PET-OMat-S (machine-learned potential) gives orthorhombic Mg2Rh3In [Cmmm, No. 65] (uniaxial [100] strain of -2.25%, laterally clamped) (remark: without LO-TO splitting) a highest zone-center phonon frequency of 309 cm⁻¹.
r²SCAN+SOC gives orthorhombic YRhIn2 [Cmcm, No. 63] a density of states within about 0.2 eV of the Fermi level of 0.519 states/eV per atom.
optPBE-vdW predicts that rhombohedral CaCsSCl [R3m, No. 160] (in the CaTlSCl lattice) has a lowest optical phonon at the zone centre (negative if imaginary) of 82.35 cm⁻¹.
PET-OMAD-S (machine-learned potential) predicts that rhombohedral Ge5C3 [R3m, No. 160] (remark: without LO-TO splitting) has a highest zone-center phonon frequency of 915 cm⁻¹.
MVS gives trigonal ZrHfGeS6 [P3m1, No. 156] a hole mass (harmonic mean over directions) of 0.777 m_e.
PET-OMat-S (machine-learned potential) predicts that monoclinic ordered In0.5Ga0.5As [Cm, No. 8] has a volume of 26.6 Å³ per atom.
DFT (LDA) predicts that orthorhombic Cs2HgClBr3 [Immm, No. 71] (-0.5% equibiaxial strain in (100)) has a calculated band gap of 0.97 eV.
vdW-DF2 predicts that monoclinic ordered Lu2Te2.5S0.5 [Pm, No. 6] has a volume of 35.0 Å³ per atom.
DFT-r2SCAN predicts that Rb2VCl3F [Immm] (+1.6% uniaxial strain along [001]) (remark: not the ground state) has a volume of 25.5 Å³ per atom.
DFT-PBEsol predicts that VSn [I4/mmm] has a volume of 18.6 Å³ per atom.
HSE12 predicts that MgZn [Cmmm] (remark: doubtful: the k-mesh, or the interpolation on it, may be too coarse) has a density of states within about 0.4 eV of the Fermi level of 0.266 states/eV per atom.
DFT-HSE06 predicts that HfTi2AlB [P4/mmm] has a calculated band gap of 0.00 eV.
DFT-r2SCAN gives orthorhombic ordered Ge0.5Si0.5O2 [Cmmm, No. 65] (-1% equibiaxial strain in (001)) a lowest optical phonon at the zone centre (negative if imaginary) of 192.7 cm⁻¹, a mean lattice thermal conductivity at 300 K of 61.05 W/(m K) and a mean lattice thermal conductivity at 300 K with a single isotope of each element of 64.50 W/(m K).
PET-OMat-S (machine-learned potential) gives Sc3ZnGa2 [P4/mmm] a lowest optical phonon at the zone centre (negative if imaginary) of 102.4 cm⁻¹.
r²SCAN+D3(BJ) gives MoSbBi [I4/mmm] a lattice constant a of 3.231 Å, a lattice constant c of 28.86 Å, a density of 9.407 g/cm³, a mean distance to the nearest neighbour of 2.869 Å, a shortest distance from Mo to its first shell of neighbours of 2.649 Å and a longest distance from Mo to its first shell of neighbours of 3.231 Å.
PET-OMat-S (machine-learned potential) predicts that La2Fe2MnRhSi4 [C222] has a transverse speed of sound in a polycrystal of 3.181 km/s and an elastic Debye temperature of 410.6 K.